DFT results

When SbS<sub>3</sub> (P-1) (on the lattice of VS3) is calculated with HSE12s, the theoretical electronic band gap is 0.0 eV.